## amorphous SiO2 with 4.1 OH per nm², band of the antisymmetric Si-O stretch of O bonded to two Si (one mode per cell) at the reacting site before the step O-H* + O-Si(nPr)Cl2* → (O)2Si(nPr)Cl* + HCl (earlier: Si(nPr)Cl3 binds at O-H and loses Cl as HCl), 1.5 nm² cell
GGA-PBEsol results
remark: not checked against measurements; one small patch, and a learned potential made the glass
infrared intensity per cell for polarization perpendicular to the surface: 160 km/mol